{"formula": "amorphous indium gallium zinc oxide with an atomic ratio of In:Ga:Zn = 2:3:1", "case": "O atom (bonded to 2 In, 1 Ga and 1 Zn at 1.90 to 2.47 Å), pristine, quenched model 8", "xc": "r2SCAN with semicore states", "remark": "such values missed their lab check; a learned potential made the glass", "quadrupole coupling C_Q of ¹⁷O [MHz]": -3.09}
{"formula": "amorphous In-Ga-Zn oxide (In:Ga:Zn = 3:1:1)", "case": "O atom (bonded to 2 In and 1 Ga; to 3 In and 1 Ga without the defect; 2.32 Å from the defect) at an O vacancy (charge +2; the missing O was bonded to 2 In and 1 Ga; nearest metals Ga at 2.1 Å, In at 2.2 Å, In at 2.3 Å, In at 3.1 Å and Zn at 3.4 Å)", "xc": "r²SCAN", "remark": "such values missed their lab check; a learned potential made the glass", "quadrupole coupling C_Q of ¹⁷O [MHz]": 4.96, "field-gradient asymmetry η": 0.29}
{"formula": "amorphous In-Ga-Zn oxide (In:Ga:Zn = 4:1:1)", "case": "O atom (bonded to 2 In and 1 Zn; 3.52 Å from the defect) at interstitial H (charge -1; as H on metal; nearest metals Ga at 1.6 Å, In at 2.0 Å, In at 3.1 Å, In at 3.3 Å and In at 3.4 Å)", "xc": "HSE06 on r2SCAN geometries", "remark": "such values missed their lab check; a learned potential made the glass; usually not the lowest form at this charge; includes a lasting rearrangement of the glass", "quadrupole coupling C_Q of ¹⁷O [MHz]": 5.56}
{"formula": "amorphous gallium zinc oxide with an atomic Ga:Zn ratio of 1:2", "case": "O atom (bonded to 1 Ga and 3 Zn; 2.98 Å from the defect) at an O vacancy holding two H (charge 0; as two H on metals; the missing O was bonded to 2 Ga and 1 Zn; nearest metals Zn at 1.7 Å, Ga at 2.3 Å, Ga at 2.3 Å, Zn at 3.4 Å and Ga at 3.4 Å)", "xc": "LAK on r2SCAN geometries", "remark": "such values missed their lab check; a learned potential made the glass", "quadrupole coupling C_Q of ¹⁷O [MHz]": 2.48}